Simulation summary

According to r2SCAN+rVV10, ordered Mg0.5Cd0.5S (Pmc21, #26) has a magnetic moment of 0.00 μ_B/atom.
At the r2SCAN+rVV10 level, the Sc-Cu-Ag compound Sc5Cu4Ag (P4/mmm, #123) shows a magnetic moment of 0.00 μ_B/atom.
At the r2SCAN meta-GGA level, RbHgAs (rubidium mercury arsenide) (P63/mmc, #194) shows a magnetic moment of 0.00 μ_B/atom.
At the r2SCAN meta-GGA level, LaUO4 (lanthanum uranium oxide) (R-3m, #166) shows a magnetic moment of 0.00 μ_B/atom.
According to r2SCAN+rVV10, the Ba-Rh-Bi compound BaRhBi2 (Cmcm, #63) has a magnetic moment of 0.00 μ_B/atom.
At the r2SCAN+rVV10 level, CuNbO3 (copper niobium oxide) (C2/m, #12) shows a magnetic moment of 0.00 μ_B/atom.
According to r2SCANh, Sr16Y7Bi8SnO48 (P-1, #2) has a magnetic moment of 0.00 μ_B/atom.
At the r2SCANh level, Sr8Ta15NbO48 (P1) shows a magnetic moment of 0.00 μ_B/atom.
At the r2SCAN meta-GGA level, CuGe2Sb3 (Cc, #9) shows a magnetic moment of 0.00 μ_B/atom.
According to r2SCAN meta-GGA, GeF2 (P212121, #19) has a magnetic moment of 0.00 μ_B/atom.
According to r2SCAN meta-GGA, the Er-Pt compound ErPt5 (P6/mmm, #191) (remark: 4f moments left out) has a magnetic moment of 0.00 μ_B/atom.
At the r2SCAN+rVV10 level, spinel CuIn5S8 shows a magnetic moment of 0.00 μ_B/atom.